First-principles data

The band of the C-H stretch of CH2 bonded to Al and C (the lower in wavenumber of 2 such; one mode per cell) at the reacting site after the step O-H* + AlEt3 → O-AlEt2* + C2H6 on hydroxylated monoclinic HfO2(-111), with 2.3 terminal OH and 2.3 bridging OH per nm² (1.3 nm² cell) was studied in r2SCAN+rVV10 (remark: such values missed their lab check in r2SCAN+rVV10; the product may have lower forms), where its wave number (harmonic) equals 2896 cm^-1, its band position with Morse anharmonic correction equals 2758 cm^-1 and its harmonic wavenumber after deuteration (H → D) equals 2114 cm^-1.
A H–Ca defect pair (H_i–Ca_Ga) in beta-Ga2O3 (6-fold O-coordinated Ga site, mean distance 2.00 Å, total magnetic moment 1 μB for q = +1 and 0 μB for q = 0) was studied in HISS + one-dimensional multiphonon theory with HSE06 coupling (remark: the host also self-traps holes; near or past the s-wave limit, so it only shows fast capture; such values missed their lab check badly, and real capture can be far faster), where its direct NMP hole capture cross section, 300 K, charge state 0 equals 3.4e-14 cm².
The etch step (*O)3SiF + ClF3(g) → (*O)2SiF2 + *OClF2 (ClF3 breaking the Si-O back bond) on non-crystalline SiO2 bearing 4.1 fluorine atoms per nm² (central Si with r(Si–F) = 1.56 Å and r(Si–O) = 1.61, 1.62, 1.64 Å before reaction, scissile bond 1.64 Å, A_cell = 1.45 nm²) was studied in rev-vdW-DF2//r2SCAN+rVV10 (remark: r2SCAN+rVV10 missed its lab check on barriers; a lower path may exist; one patch of a glass that a learned potential made; one site of one small amorphous model; the surface is metastable, as it has a lower form), where its Ea (from the adsorbed state) equals 0.71 eV, its saddle-point energy relative to the separated-reactant asymptote equals 0.28 eV, its reverse activation energy equals 1.50 eV and its overall Ea (max. rise from any state to a later state) equals 0.71 eV.
Within RPBE//rev-vdW-DF2, the surface reaction CH3CH2OH_ads → CH3CH2O_ads + H_ads on Ir(111) with 7.8 × 10¹⁴ cm⁻² of preadsorbed Cl (surface cell area 1.03 nm²) (remark: the layer rearranges into a higher form than its reference, and a lower one may exist; the search may have missed a lower arrangement of the layer; the reactant is unbound in this method, so this means little) is found to have a forward barrier Ea,fwd, referenced to the adsorbed reactant of 1.45 eV.
P6_3mc GaN with a substitutional Cl_N concentration of 6.1×10²⁰ cm⁻³ (1.39% of N sites) (periodic dopants in charge state q = 0, undoped lattice parameters from r2SCAN, w/o SOC) was studied in DFT (r2SCAN) (remark: not checked against measurements), where its number of free electrons per dopant atom equals 2.
Within RPBE on rescaled rev-vdW-DF2 geometries, Mg at one Si site 4.5 Å deep in the Si-terminated hexagonal MoSi2(10-11) slab (remark: the same calculation in rev-vdW-DF2 missed its lab check on pure metals) is found to have a substitution energy of Mg for Si relative to bulk Mg and bulk Si of 1.37 eV.
Within r2SCAN+rVV10//rev-vdW-DF2, a P(CH3)3 overlayer on the Al/Cu-terminated θ-CuAl2(101) surface (surface cell area 1.41 nm²) (remark: not checked against measurements) is found to have an E_ads per adsorbate at 0.7 nm⁻² (average, negative = bound) of -1.40 eV, an E_ads per adsorbate at 1.4 nm⁻² (average, negative = bound) of -1.34 eV, an E_ads per adsorbate at 2.1 nm⁻² (average, negative = bound) of -1.25 eV and an E_ads per adsorbate at 2.8 nm⁻² (average, negative = bound) of -1.14 eV.
Within rev-vdW-DF2, the reaction Si2H6* → 2 SiH3* on Ru/Si-terminated CsCl-type RuSi(110) precovered with 14.4 Si per nm² (surface cell area 0.97 nm²) (remark: this method missed its lab check on clean surfaces' barriers; the surface itself rearranges; it binds differently on the clean surface) is found to have an ETS(covered) − ETS(clean), both relative to the gas phase of 2.68 eV.
An O atom (bonded to 1 Zn at 1.94 Å and 2 Hf at 2.03 to 2.15 Å; 0.1 Å into the amorphous HfO2 from the interface) in a stack of amorphous HfO2/amorphous In3GaZn2O8 heterostructure was studied in HSE06 ΔSCF (remark: atoms' shifts narrowly missed their lab check; one small model of the interface), where its O 1s BE shift (reference: mean peak position inside the amorphous HfO2 film) equals -0.03 eV.
An O atom (neighbours Ga at 1.80 Å (which has 4 O), Zn at 1.96 Å (2 O), In at 2.07 Å (6 O); 2.76 Å from the defect) at an O vacancy with one H 2.4 Å away (charge -1; as H on metal; the missing O was bonded to 1 Ga and 2 Zn; the metals nearest to the vacant site are Zn at 1.5 Å, Ga at 1.6 Å, Zn at 1.6 Å, Zn at 3.5 Å and Ga at 3.6 Å) in amorphous InGaZnO4 of low density (5.24 g/cm³) was studied in DFT (r2SCAN) (remark: not checked against measurements; a learned potential made the glass; metals trap two of the electrons, and in HSE06 such forms are almost never as stable as charge +1; without the cell's charged background, about 0.2 eV higher per unit of positive charge; with the core hole its sign may differ), where its ΔEB(O 1s, initial state) with respect to the pristine-film O average equals -0.55 eV and its O 1s binding energy shift in the initial-state approximation, relative to the same atom without the defect equals -0.38 eV.
Within DFT (r2SCAN), a Ga dangling bond (backed by three N) with Mg in place of the Ga near the interface of Al2O3 on Al0.25Ga0.75N(0001) (Al2O3/Al0.25Ga0.75N interface 1, gallium-polar (0001) orientation of the Al0.25Ga0.75N, 0.8 Å into the Al0.25Ga0.75N) (remark: one site in one model; shallow levels aren't counted) is found to have a thermodynamically stable charge state for all Fermi levels in the Al0.25Ga0.75N gap of 0.00 e.
A Hf–C defect pair (Hf_Si–C_Si) in β-Si3N4 (charge +1, spin 1/2, about C1 symmetry, nucleus: Si with 4 N at 1.70 to 1.77 Å, 3.28 Å from the atom with the most spin) was studied in hybrid DFT (HSE06), where its Voronoi atomic spin population ρ equals 0.001 electrons, its s-orbital spin population in the atom's PAW sphere equals -0.001 electrons and its d-projected spin magnetization within the atom's PAW sphere equals 0.002 electrons.
non-polar orthorhombic (Pbcn) HfO2 with Y on 12.5% of the cation sites, Ti on 6.25% of the cation sites and compensating vacancies on 3.12% of the O sites (stress-free, one quasi-random Hf26Y4Ti2O62 cell) was studied in HSE06 on r2SCAN+rVV10 geometries (remark: not checked against measurements), where its computed energy band gap (counting any defect levels) equals 4.95 eV.
the reaction Ti(CH3)2Cp2(g) + 12 H2(g) + 2 SiH4(g) → TiSi2(s) + 12 CH4(g) was studied in ωB97M(2) with measured sublimation enthalpies and rev-vdW-DF2's formation energy of the solid (remark: the same calculation in ωB97M-V missed its lab check), where its ΔH(298 K) of reaction equals -12.47 eV.
Within HSE06 on r2SCAN geometries, an O atom (bonded to 2 Ga and 1 Zn; 2.39 Å from the defect) at an O vacancy with one H 2.2 Å away (charge -1; as H on metal; the missing O was bonded to 2 Ga and 1 Zn; the metals nearest to the vacant site are Ga at 1.4 Å, Ga at 1.6 Å, Zn at 2.4 Å, Ga at 2.7 Å and Zn at 3.1 Å) in non-crystalline Ga-Zn oxide of metal composition Ga:Zn = 5:1 (remark: such values missed their lab check; a learned potential made the glass; metals trap two of the electrons) is found to have a ¹⁷O C_Q of 5.91 MHz.
one Ta atom on suspended single-layer 1H-MoSe2 with a vacancy cluster of one Mo plus three nearest-neighbour Se atoms, cut from the top face (as adsorbed, bottom-side approach) was studied in r2SCAN+rVV10 (remark: this method missed its lab check), where its z − z_mid, with z_mid the mid-plane of the sheet equals -0.03 Å.
Within r2SCAN on r2SCAN+rVV10 geometries, the reaction W-O + HF → W-F + H-O of one molecule with one W-O bond in amorphous WO3 (at one 1.71 Å bond picked for a low transition state, with the attacked W bonded to 5 O, and the leaving O to 1 W) (remark: not checked against measurements; a learned potential made the glass; its cells are open ones, with large voids; the search is unsure in glasses with a metal) is found to have an energy of the molecular precursor state relative to the gas-phase molecule plus the empty glass of -0.45 eV.
Within PBEsol on HSE06 geometries, Mg on Al's site next to N on O's site in alpha-Al2O3 [R-3c] (charge 0, spin 1, about C1 symmetry, nucleus: Mg with 5 O at 1.90 to 2.13 Å and 1 N at 2.30 Å, part of the defect, 2.3 Å from the atom with the most spin) (remark: the isotropic part lacks core polarization) is found to have an isotropic HFCC of magnesium-25 of 0.51 MHz and a ²⁵Mg axial hyperfine parameter b (A∥ = a + 2b) of -0.53 MHz.
A substitutional Ni impurity at the Ti site in rutile TiO2 [No. 136] (charge +2, spin 1, about Cs symmetry, nucleus: Ni with 6 O at 1.85 to 1.87 Å, part of the defect, 1.86 Å from the atom with the most spin) was studied in hybrid DFT (HSE06) (remark: transition-metal guests' couplings missed their lab check; a lower, rearranged state exists; the ground state is unsure; much of the isotropic part may be the PAW potential's error; the orbital term is left out, and may be large), where its ⁶¹Ni isotropic hyperfine coupling constant a_iso equals 18.0 MHz.
H_i defect in amorphous Ga-Sn oxide, cation ratio Ga:Sn = 1:1 (charge -1, H bonded to an O whose Sn neighbours lie at 2.08 and 2.30 Å, next O at 1.76 Å from the H) was studied in DFT (r2SCAN) (remark: a learned potential made the glass; this method's wavenumbers just missed their lab check), where its O-H stretching mode frequency (harmonic) equals 3196 cm^-1, its O-H bond length equals 0.991 Å and its Bader net charge on hydrogen equals 0.61 e.
Within HSE06 on r2SCAN geometries, Zn2SnO4 (P4122) with Ti on 6.25% of the Zn sites (1.5×10²¹ cm⁻³) (periodic array of neutral dopants, site beside 6 O, at the undoped r2SCAN lattice, site symmetry 2, no spin-orbit coupling) (remark: this method missed its lab check) is found to have an optical m* for n-type carriers of 0.456 mₑ and an unscreened plasma energy ħω_p of 2.16 eV.
A substitutional Ba impurity at the Mo site in 2H-MoSe2 was studied in G0W0 from r2SCAN + r2SCAN+rVV10 relaxation energies (remark: not converged with the cell's size; not checked against measurements), where its (0/1-) CTL above the VBM equals 0.34 eV.
Within DFT (r2SCAN), Sc substituting for Al at the coincidence interface of Al3Sc(111) with N-terminated wurtzite AlN(000-1) (antisite on the most compressed Al site, 1 antisite per 1.16 nm², 4:13 surface-cell match, 13.9° rotation, AlN strained 3.2% and 3.2%) (remark: not checked against measurements; an idealized interface, with no sites tried inside the AlN) is found to have an energy change on moving the solute from a substitutional site in bulk Al3Sc to the segregation site of -0.46 eV.
A Ti–Be defect pair (Ti_Si–Be_Si) in 4H-SiC [No. 186] (4H polytype, charge -2, on the Si site with 4 C at 1.89 to 1.90 Å and the Si site with 4 C at 1.88 to 1.89 Å, atom: Ti with 4 C at 1.93 to 2.09 Å, part of the defect) was studied in r2SCAN ΔSCF (remark: such values missed their lab check, which had only other elements), where its ΔEB(Ti 2p) relative to Ti_Si (q = 0) equals -1.08 eV, its initial-state Ti 2p binding-energy shift with respect to the Ti_Si defect with charge 0 equals -1.08 eV and its core-hole screening contribution to the Ti 2p binding-energy shift with respect to substitutional Ti_Si with charge 0 equals 0.00 eV.